Calculations on a Zn atom (bonded to 4 O; 2.85 Å from the defect) at an O vacancy holding one H (charge +1; as H on metal; the missing O was bonded to 2 Ga and 1 Zn; nearest metals Ga at 2.0 Å, Ga at 2.0 Å, Zn at 2.9 Å, Ga at 3.2 Å and Ga at 3.3 Å) in amorphous In-Ga-Zn-O (In:Ga:Zn = 1:3:2) with LAK on r2SCAN geometries (remark: such values missed their lab check; a learned potential made the glass) yield a C_Q (e²qQ/h) of ⁶⁷Zn of 37.2 MHz.

Calculations on a Zn atom (bonded to 5 O; 3.83 Å from the defect) at an O vacancy holding one H (charge +1; as H on metal; the missing O was bonded to 2 Ga and 2 Zn; nearest metals Ga at 1.9 Å, Zn at 2.1 Å, Zn at 2.5 Å, Ga at 3.0 Å and Zn at 3.1 Å) in amorphous In-Ga-Zn-O (In:Ga:Zn = 1:3:6) with LAK on r2SCAN geometries (remark: such values missed their lab check; a learned potential made the glass) yield a C_Q (e²qQ/h) of ⁶⁷Zn of -24.9 MHz.

With r2SCAN, we obtain for a Zn atom (bonded to 5 O; to 4 O without the defect; 3.61 Å from the defect) at an O vacancy (charge +2; the missing O was bonded to 1 In and 3 Zn; nearest metals Zn at 2.0 Å, Zn at 2.3 Å, In at 2.6 Å, Zn at 2.7 Å and Zn at 3.3 Å) in amorphous indium zinc oxide with an atomic In:Zn ratio of 1:3 (remark: such values missed their lab check; a learned potential made the glass) a C_Q (e²qQ/h) of ⁶⁷Zn of -13.1 MHz and an asymmetry parameter η of the electric field gradient tensor of 0.62.

Calculations on a Zn atom (bonded to 4 O; 2.51 Å from the defect) at interstitial H (charge -1; as a hydroxyl; nearest metals Zn at 2.5 Å, Ga at 2.6 Å, In at 2.7 Å, Zn at 2.8 Å and Ga at 3.0 Å) in low-density a-InGaZnO4 model with ρ = 5.53 g·cm⁻³ with LAK on r2SCAN geometries (remark: such values missed their lab check; a learned potential made the glass; the structure isn't a minimum in HSE06; metals trap two of the electrons, and in HSE06 such forms are almost never as stable as charge +1; includes a lasting rearrangement of the glass) yield a C_Q (e²qQ/h) of ⁶⁷Zn of -14.0 MHz.

With r2SCAN with semicore states, we obtain for a Zn atom (bonded to 4 O at 1.91 to 2.01 Å) in amorphous In-Ga-Zn oxide (In:Ga:Zn = 2:1:1) (defect-free, quenched sample 1) (remark: such values missed their lab check; a learned potential made the glass; the sign means little, as η is near 1) a C_Q (e²qQ/h) of ⁶⁷Zn of 9.2 MHz.

Calculations on a Zn atom (bonded to 4 O at 1.97 to 2.04 Å) in amorphous In-Ga-Zn oxide (In:Ga:Zn = 1:1:4) (defect-free, quenched sample 2) with r2SCAN with semicore states (remark: such values missed their lab check; a learned potential made the glass) yield a C_Q (e²qQ/h) of ⁶⁷Zn of 13.3 MHz.

Calculations on a Zn atom (bonded to 3 O and 1 H; to 4 O without the defect; 2.01 Å from the defect) at an O vacancy holding one H (charge +1; as H on metal; the missing O was bonded to 1 In, 1 Ga and 2 Zn; nearest metals Ga at 1.8 Å, Zn at 2.0 Å, Zn at 2.4 Å, In at 2.6 Å and Zn at 3.5 Å) in amorphous In-Ga-Zn-O (In:Ga:Zn = 2:1:3) with r2SCAN (remark: such values missed their lab check; a learned potential made the glass) yield a C_Q (e²qQ/h) of ⁶⁷Zn of 29.0 MHz and an asymmetry parameter η of the electric field gradient tensor of 0.47.

Calculations on a Zn atom (bonded to 4 O at 1.88 to 2.05 Å) in amorphous In-Ga-Zn-O (In:Ga:Zn = 3:1:2) (quenched, defect-free, sample ID 2) with HSE06 on r2SCAN geometries (remark: such values missed their lab check; a learned potential made the glass) yield a C_Q (e²qQ/h) of ⁶⁷Zn of -22.9 MHz.

Calculations on a Zn atom (bonded to 4 O; 3.66 Å from the defect) at interstitial H (charge -1; as a hydroxyl; nearest metals Zn at 2.3 Å, Zn at 2.4 Å, Zn at 2.4 Å, Zn at 2.5 Å and In at 2.8 Å) in amorphous indium zinc oxide with an atomic In:Zn ratio of 1:5 with LAK on r2SCAN geometries (remark: such values missed their lab check; a learned potential made the glass; it may ionize in a larger cell; metals trap two of the electrons, and in HSE06 such forms are almost never as stable as charge +1) yield a C_Q (e²qQ/h) of ⁶⁷Zn of 28.9 MHz.

Calculations on a Zn atom (bonded to 4 O and 1 H; to 4 O without the defect; 1.95 Å from the defect) at an O vacancy holding one H (charge -1; as H on metal; the missing O was bonded to 2 Ga and 1 Zn; nearest metals Ga at 1.6 Å, Zn at 2.0 Å, In at 3.0 Å, Zn at 3.2 Å and Zn at 3.4 Å) in amorphous In-Ga-Zn-O (In:Ga:Zn = 1:1:2) with HSE06 on r2SCAN geometries (remark: such values missed their lab check; a learned potential made the glass; it may ionize in a larger cell; metals trap two of the electrons, and in HSE06 such forms are almost never as stable as charge +1; includes a lasting rearrangement of the glass) yield a C_Q (e²qQ/h) of ⁶⁷Zn of -21.0 MHz.

Calculations on a Zn atom (bonded to 4 O at 1.95 to 2.04 Å) (the higher in coupling of 2 such) in amorphous In-Ga-Zn-O (In:Ga:Zn = 5:1:6) (quenched, defect-free, sample ID 4) with r2SCAN (remark: such values missed their lab check; a learned potential made the glass) yield a C_Q (e²qQ/h) of ⁶⁷Zn of 18.4 MHz and an asymmetry parameter η of the electric field gradient tensor of 0.42.

With HSE06 on r2SCAN geometries, we obtain for a Zn atom (bonded to 4 O at 1.93 to 2.11 Å) in amorphous In-Zn oxide (In:Zn = 1:2) (defect-free, quenched sample 2) (remark: such values missed their lab check; a learned potential made the glass) a C_Q (e²qQ/h) of ⁶⁷Zn of 16.9 MHz.